Formula  Symmetry  System  Functional  Remark  ΔH_f [eV/atom]
Rh2Ti3Zr3Hf4  R-3m  -  WC  doubtful: it includes the strain energy of another functional's geometry  -0.26
CdSr2PAs  Cmc21  -  SevenNet-0 (machine-learned potential)  -  -0.94
ZrP2O6F2  P-3m1  two-dimensional (2D) nanosheet, 1L  LDA  doubtful: it includes the strain energy of another functional's geometry  -3.06
MoSc2O6  P42/mnm  -  r2SCAN+D3(BJ)-ATM  -  -3.09